DFT results

Crystal  Space group  System  Method  Remark  Result
Sr4Zn  I4/m  (001) surface, 8.0 Å film  PBEsol  -  DOS near E_F (about ±0.2 eV) 1.384 states/eV per atom
monoclinic IrNiSe₄  C2/m  two-dimensional (2D) nanosheet, 3 ML  r2SCAN+rVV10  -  DOS near E_F (about ±0.2 eV) 0.517 states/eV per atom
Sr2MgZn  Fm-3m  (110) surface, 11.2 Å film  r2SCAN  -  DOS near E_F (about ±0.2 eV) 0.885 states/eV per atom
tetragonal Sr₂Pd  I4/mcm  (101) face, 5.1 Å thin film  TASK  -  DOS near E_F (about ±0.2 eV) 0.458 states/eV per atom
CrPd3Au  C2/c  (001) surface, 9.0 Å film  r2SCAN  not the ground state  DOS near E_F (about ±0.2 eV) 0.888 states/eV per atom; spin polarisation near the Fermi level 62.56 %; maximum local spin moment 3.842 μ_B
rhombohedral Ti₂VMo₂  R3̄m  (0001) face, 18.0 Å thin film  r2SCAN  -  DOS near E_F (about ±0.2 eV) 1.181 states/eV per atom
orthorhombic MoPt₂Ge₃  Pmc2₁  (010) face, 9.3 Å thin film  r2SCAN  -  DOS near E_F (about ±0.2 eV) 0.511 states/eV per atom
tetragonal CuZn₂Al  I4/mmm  (100) face, 7.5 Å thin film  PBEsol  doubtful  DOS near E_F (about ±0.2 eV) 0.439 states/eV per atom
rhombohedral Pd₂AuSn₄  R3̄m  (101̄1) face, 7.5 Å thin film  HSE06  -  DOS near E_F (about ±0.2 eV) 0.312 states/eV per atom
orthorhombic TaNbNi  Fmmm  (110) face, 8.4 Å thin film  r2SCAN  -  DOS near E_F (about ±0.2 eV) 0.968 states/eV per atom
orthorhombic MgRh₂Si  Cmcm  (001) face, 10.5 Å thin film  HSE06  -  DOS near E_F (about ±0.2 eV) 0.324 states/eV per atom
cubic MgLaYAl  F4̄3m  (110) face, 7.9 Å thin film  v2-sregTM  -  DOS near E_F (about ±0.2 eV) 0.879 states/eV per atom